B3LYP-D4/C-PCM predicts that aqueous Si(OSiH3)(GeH3)2-GeH3 (before any attack on the bond shown by the dash) has a Si–Ge distance to the leaving group of 2.398 Å.
B3LYP-D4/C-PCM gives the transition state in the aqueous oxidation of the Si-Ge bond of SiH2(GeH3)-GeH3 (a cluster model of SiGe) by H2O2 with H3O⁺ (3 further explicit waters, etchant at 1 mol/L, its parts already together, one-step oxidation; at this point: Si-O forms, Ge-O forms, Si-Ge breaks, O-O breaks and 2 H transfers) a Si–Ge distance to the leaving group of 2.462 Å, an imaginary frequency magnitude of 422 1/cm, an internuclear distance of the nascent Si–O bond of 1.902 Å and a ∠(forming bond, bond to LG) of 76 °.